DFT results

HSE06 ΔSCF on r2SCAN geometries run on amorphous In-Ga oxide (In:Ga = 1:1), In atom (neighbours O at 2.00, 2.03, 2.06 and 2.09 Å; nearest metal Ga at 3.23 Å; 2.26 Å from the defect) at an O vacancy (charge +2; the missing O was bonded to 3 In and 1 Ga; nearest metals In at 2.3 Å, Ga at 2.4 Å, In at 2.6 Å, In at 2.8 Å and In at 3.8 Å) (remark: not checked against measurements; a learned potential made the glass; without the cell's charged background, about 0.2 eV higher per unit of positive charge) finished: In 3d core-level shift (CLS) from the mean In binding energy in the pristine film = 0.63 eV
LAK ΔSCF on r2SCAN geometries run on indium gallium oxide (amorphous, 1 In per 2 Ga), In atom (neighbours O at 2.11, 2.17, 2.23, 2.27 and 2.35 Å; H at 1.85 Å; nearest metal Ga at 3.06 Å; 1.85 Å from the defect) at interstitial H (charge -1; as H on metal; nearest metals In at 1.8 Å, In at 2.0 Å, Ga at 2.7 Å, Ga at 2.9 Å and Ga at 3.0 Å) (remark: not checked against measurements; a learned potential made the glass; usually not the lowest form at this charge; without the cell's charged background, about 0.2 eV higher per unit of positive charge) finished: In 3d core-level shift (CLS) from the mean In binding energy in the pristine film = -0.33 eV
LAK ΔSCF on r2SCAN geometries run on a-In–Ga–Zn–O with cation ratio In:Ga:Zn = 5:1:6, In atom (neighbours O at 2.00, 2.04, 2.06 and 2.18 Å; nearest metal In at 3.30 Å; 2.56 Å from the defect) at interstitial H (charge +1; as a hydroxyl; nearest metals Zn at 2.4 Å, Zn at 2.4 Å, In at 2.6 Å, Ga at 2.7 Å and In at 2.9 Å) (remark: not checked against measurements; a learned potential made the glass; without the cell's charged background, about 0.2 eV higher per unit of positive charge) finished: In 3d core-level shift (CLS) from the mean In binding energy in the pristine film = 0.44 eV
LAK ΔSCF on r2SCAN geometries run on a-In–Ga–Zn–O with cation ratio In:Ga:Zn = 2:1:2, In atom (neighbours O at 2.08, 2.13, 2.20, 2.46 and 2.57 Å; H at 1.75 Å; nearest metal Ga at 3.02 Å; 1.75 Å from the defect) at an O vacancy holding two H (charge +2; as one H on metal and a hydroxyl; the missing O was bonded to 2 In and 1 Zn; nearest metals In at 1.8 Å, Zn at 2.5 Å, Zn at 2.7 Å, In at 2.8 Å and Zn at 3.2 Å) (remark: not checked against measurements; a learned potential made the glass; the structure isn't a minimum in HSE06; includes a lasting rearrangement of the glass; without the cell's charged background, about 0.2 eV higher per unit of positive charge) finished: In 3d core-level shift (CLS) from the mean In binding energy in the pristine film = 0.42 eV
HSE06 ΔSCF on r2SCAN geometries run on indium gallium oxide (amorphous, 2 In per 1 Ga), In atom (with a share of the trapped electrons; neighbours O at 2.16, 2.18, 2.18 and 2.21 Å; nearest metal In at 2.83 Å; 2.98 Å from the defect) at interstitial H (charge -1; as a hydroxyl; nearest metals In at 2.8 Å, In at 2.9 Å, Ga at 2.9 Å, In at 3.0 Å and In at 3.1 Å) (remark: not checked against measurements; a learned potential made the glass; metals trap two of the electrons, and in HSE06 such forms are almost never as stable as charge +1; includes a lasting rearrangement of the glass; without the cell's charged background, about 0.2 eV higher per unit of positive charge) finished: In 3d core-level shift (CLS) from the mean In binding energy in the pristine film = -0.19 eV
r2SCAN ΔSCF run on a-In–Ga–Zn–O with cation ratio In:Ga:Zn = 2:3:1, In atom (neighbours O at 2.04, 2.07, 2.11 and 2.21 Å; H at 1.85 Å; nearest metal Ga at 3.16 Å; 1.85 Å from the defect) at an O vacancy holding two H (charge 0; as two H on metals; the missing O was bonded to 1 In and 2 Ga; nearest metals Ga at 2.0 Å, In at 2.1 Å, Ga at 2.5 Å, In at 3.0 Å and Ga at 3.4 Å) (remark: not checked against measurements; a learned potential made the glass) finished: In 3d core-level shift (CLS) from the mean In binding energy in the pristine film = -0.16 eV
HSE06 ΔSCF on r2SCAN geometries run on amorphous In-Ga-Zn oxide (In:Ga:Zn = 3:1:2), In atom (with a share of the trapped electrons; neighbours O at 2.12, 2.13, 2.14 and 2.29 Å; nearest metal Ga at 2.64 Å; 1.69 Å from the defect) at an O vacancy (charge 0; the missing O was bonded to 2 In, 1 Ga and 1 Zn; nearest metals In at 1.7 Å, Ga at 1.8 Å, In at 2.7 Å, Zn at 2.7 Å and Ga at 3.6 Å) (remark: not checked against measurements; a learned potential made the glass) finished: In 3d core-level shift (CLS) from the mean In binding energy in the pristine film = -0.67 eV
PBEsol ΔSCF on r2SCAN geometries run on CuAu-I ordered As2GaIn, substitutional Ir impurity at the Ga site (Ir(Ga)), In and Ga in alternate (001) planes (the real alloy is mostly random), charge +2, atom: In with 4 As at 2.61 to 2.70 Å, 4.2 Å from the defect (remark: such values missed their lab check, which had only other elements; one k-point can split like atoms by about 0.3 eV) finished: ΔBE(In 3d) vs. defect-free bulk = 0.28 eV